{"compound": "YLuScAlO6", "space_group": "R3", "method": "DFT-r2SCAN", "formation energy per atom [eV/atom]": -3.6}